At the r2SCAN meta-GGA level, an O atom (bonded to 2 Ga and 2 Zn; 3.54 Å from the defect) at interstitial H (charge +1; as a hydroxyl; nearest metals Zn at 2.3 Å, Ga at 2.5 Å, In at 2.6 Å, In at 3.4 Å and In at 3.4 Å) in amorphous indium gallium zinc oxide with an atomic ratio of In:Ga:Zn = 4:1:1 (remark: not checked against measurements; a learned potential made the glass; includes a lasting rearrangement of the glass; without the cell's charged background, about 0.2 eV higher per unit of positive charge; with the core hole its sign may differ) shows an initial-state O 1s core-level binding energy shift relative to the O average in the defect-free film of -0.07 eV and an O 1s binding energy shift in the initial-state approximation, relative to the same atom without the defect of 0.06 eV.